CsYSnCl<sub>6</sub> in P312 by DD-RSH-CAM -> calculated smallest direct gap 6.593 eV
BeCd<sub>3</sub>Te<sub>4</sub> in P3m1 by PBEsol -> calculated smallest direct gap 0.965 eV
TiSSe in Pnma by r2SCAN (remark: doubtful: the gap is so narrow that the bands may be crossed or inverted) -> calculated smallest direct gap 0.309 eV
rhombohedral Al3 Ga1 In1 N5 in R3m, #160 by r2SCAN+rVV10 -> calculated smallest direct gap 1.474 eV